* MgCoNi3O8 (R-3m), +1.5% biaxial strain in the (11-20) plane: r2SCAN+rVV10 density of states within about 0.4 eV of the Fermi level 0.646 states/eV per atom, energy relative to the unstrained cell 3.327 meV/atom, mean in-plane stress, positive in tension 3.526 GPa
* Mn₂CrMgB₄ (Pmmm, orthorhombic): PBEsol volume 9 Å³ per atom
* SnFe₃ (P6₃/mmc, hexagonal), magnetic moments in a 120° arrangement: SOGGA density of states within about 0.2 eV of the Fermi level 1.603 states/eV per atom, largest spin moment on one atom 1.834 μB, energy relative to the parallel start 245.2 meV per Fe atom [expt.: SnFe3 (D0_19, P63/mmc): ordered moment 2.27 μB (for Fe, 77 K)]
* Au₅Os₂Si (Pbam, orthorhombic): MS0 (remark: doubtful: it includes the strain energy of another functional's geometry) energy of formation 0.4 eV per atom
* CrNb₃Zr₂N₆ (P3m1, trigonal): MACE-MPA-0 (machine-learned potential) volume 11 Å³ per atom
* NiTiGe half-Heusler, under uniaxial strain of +2.4% in the [111] direction: PBEsol mean electron mass 0.89 electron masses
* A-type yttrium sesquioxide (P-3m1, trigonal), ε = -3.6% along [1-100], all other strain components zero: mBJ hole mass (harmonic mean over directions) 1.134 m_e
* C₄Se₆ (P2₁/c, monoclinic): mBEEF median energy of the optical transitions 4.474 eV
* Co₃FeSc₂ (R-3m, rhombohedral): WC net moment 0.5 μB per atom
* ordered Zr₀.₅Ti₀.₅NiSi (P-4m2, tetragonal), in the ZrTiPt₂Si₂ lattice: vdW-DF-cx hole mass (harmonic mean over directions) 0.843 m_e
* C₆H₁₈Si₂Se (C2/c, monoclinic): LDA calculated band gap 3.9 eV
* monoclinic indium digermanate: r2SCAN+D3(BJ) mean electron mass 0.26 electron masses
* WZr₆Sb₂ (P-62m, hexagonal): PET-OMat-S (machine-learned potential) energy of formation -0.4 eV per atom
* ZnMn₄Hf (F-43m, cubic): RPA@r2SCAN energy of formation -0.1 eV per atom
* Sr2BiSbO6 (R-3): MACE-MPA-0 (machine-learned potential) (remark: without LO-TO splitting) top optical phonon 671 cm⁻¹
* W₂Ge₃ (C2/m, monoclinic): r2SCAN mean distance from the Ge site to its first shell of neighbours 2.624 Å